{"formula": "Pt3Ni4", "sg": "Immm", "case": "(010) surface, 3.6 Å film", "xc": "PBEsol", "electron work function [eV]": 5.34}
{"formula": "Mg2Ni4C (001) surface", "sg": "I41/amd", "case": "16.8 Å film", "xc": "r2SCAN", "average nearest-neighbor distance ⟨d_NN⟩ [Å]": 2.084, "film thickness measured between the outermost atomic centers [Å]": 15.29, "minimum atomic pair distance r_min [Å]": 1.816}
{"formula": "Eu2H3Cl", "sg": "P-3m1", "case": "Se substitutional on Cl (Se_Cl), 1 in 4", "xc": "PBEsol", "cell length a [Å]": 3.934, "unit-cell parameter c [Å]": 6.609, "mean dopant–neighbour distance over the 14 closest atoms [Å]": 3.156, "ΔV/V (per-atom volumes) [%]": 0.612}
{"formula": "AgCuSb", "sg": "I4/mmm", "case": "(100) surface, 8.3 Å film", "xc": "BEEF-vdW", "remark": "doubtful: it includes the strain energy of another functional's geometry", "specific surface energy [J/m2]": 0.66}
{"formula": "Mn2CuAs2O8", "sg": "P-1", "xc": "r²SCAN+rVV10", "magnetization M [μB/atom]": 0.85}
{"formula": "LuH2O2Cl", "sg": "Pnma", "case": "P substitutional on O (P_O) (site 1 of 2), 1 in 16", "xc": "PBEsol", "remark": "doubtful: the cell isn't fully relaxed", "M_tot per cell [Bohr magnetons]": 1, "largest on-site spin moment [Bohr magnetons]": 0.100}
{"formula": "Rb2ScAgF6", "sg": "Fm-3m", "case": "neutral Ag on the Rb site (Ag_Rb), 30-atom cell, from the pure elements", "xc": "r2SCAN", "remark": "doubtful: the cell's symmetry or starting geometry may have kept it from a lower structure", "formation enthalpy [eV]": 4.82}
{"formula": "YScIr", "sg": "Pnma", "xc": "r2SCAN", "D(E) averaged from about 0.4 eV below to about 0.4 eV above E_F [states/eV per atom]": 0.813}